crystal & space group & functional & result \\
\hline
HfCu₂Ba₂S₅ & C2/m & r²SCAN & Cu–S nearest-neighbor distance 2.31 Å; Hf–S nearest-neighbor distance 2.55 Å; Ba–S nearest-neighbor distance 3.05 Å \\
Cu2GaCrO4 & P-3m1 & r2SCAN+U & Cu–O nearest-neighbor distance 1.83 Å; Cr–O nearest-neighbor distance 1.99 Å; Ga–O nearest-neighbor distance 1.99 Å \\
Mo₂MgO₄ & Fd-3m & r2SCAN+U & Mg–O nearest-neighbor distance 1.99 Å; Mo–O nearest-neighbor distance 2.15 Å \\
Y₃Gd₅O₁₂ & I2₁2₁2₁ & r²SCAN & Y–O nearest-neighbor distance 2.26 Å; Gd–O nearest-neighbor distance 2.28 Å \\
Bi₂Ba₃O₈ & R-3m & r²SCAN & Bi–O nearest-neighbor distance 1.98 Å; Ba–O nearest-neighbor distance 2.50 Å \\
CrLiS₂ & P-3m1 & r²SCAN & Cr–S nearest-neighbor distance 2.42 Å; Li–S nearest-neighbor distance 2.61 Å \\
V₂CaO₂F₈ & C2/m & r2SCAN+rVV10 & V–O nearest-neighbor distance 1.55 Å; V–F nearest-neighbor distance 1.80 Å; Ca–F nearest-neighbor distance 2.31 Å \\
CsHS2O7 & P-1 & r²SCAN & H–O nearest-neighbor distance 1.02 Å; S–O nearest-neighbor distance 1.42 Å; Cs–O nearest-neighbor distance 3.10 Å \\
β-titanium tribromide & - & r2SCAN+U+rVV10 & Ti–Br nearest-neighbor distance 2.59 Å \\
Sr6YAl(BO3)6 & R-3 & r²SCAN & B–O nearest-neighbor distance 1.37 Å; Al–O nearest-neighbor distance 1.92 Å; Y–O nearest-neighbor distance 2.26 Å; Sr–O nearest-neighbor distance 2.52 Å \\
copper(II) hexafluorotitanate & P-1 & r²SCAN & Ti–F nearest-neighbor distance 1.83 Å; Cu–F nearest-neighbor distance 1.92 Å \\
NbInS₂ & P-6m2 & r²SCAN & Nb–S nearest-neighbor distance 2.49 Å; In–S nearest-neighbor distance 3.21 Å \\